DFT results

formula, symmetry, method, elastic shear modulus [GPa], Young's modulus of elasticity [GPa]
CuLi2P, #194, r²SCAN, 50, 119
NaPb2Se3, #71, r²SCAN+rVV10, 20, 52
Ag8AuB7C32N32, #8, r²SCAN, 3, 9
B2CrTa2, #127, r²SCAN, 224, 536
CaPb3Te4, #221, r²SCAN, 25, 62
Si2Ta3Ti, #42, r²SCAN, 132, 327
NaZr2(PO4)3, R-3c, r²SCAN, 50, 127
L10 CrPt, -, r²SCAN, 130, 319
InO4Ru, #14, r²SCAN, 82, 217
Mo3N2, #166, GGA-PBEsol, 166, 430
AgCs8Cu16Se32V7, #1, r²SCAN+rVV10, 10, 27
Cu3Au-type Pd3Sn, -, r²SCAN+rVV10, 66, 175
Au2F8Sn, #12, r²SCAN, 8, 21
GePdSr2, #38, r²SCAN+rVV10, 16, 42
O12V3W2, #60, r²SCAN, 36, 94
AgBr3Pb, #63, r²SCAN+rVV10, 11, 30
O12TeY6, #148, r²SCAN, 76, 195
CdGe2O5, #2, r²SCAN+rVV10, 68, 177
CuGaHg2Se4, #82, r²SCAN, 21, 55
chalcopyrite Ga0.5Al0.5As, #122, r²SCAN, 46, 115
BeHgS2, #122, r²SCAN+rVV10, 34, 90
ordered NiSn0.25Ge0.75, #11, r²SCAN, 59, 156
γ-BeCu, -, r²SCAN, 81, 206
Cu2HgSiTe2Se2, P1, r²SCAN, 23, 62
GaGeTe, R-3m, r²SCAN+D4, 21, 52
MgMnO3, #148, r²SCAN+U+rVV10, 105, 265
AlC2Ta3, #194, r²SCAN, 171, 413
TiCrC2, P63/mmc, GGA-PBEsol, 200, 494
ordered Cd0.5Zn0.5Te0.5Se0.5, #160, r²SCAN+rVV10, 19, 51
AsScTi, #129, r²SCAN, 69, 171
YAgSn, P-62m, r²SCAN, 44, 110
Ba3Ga2Pt, #15, r²SCAN, 11, 31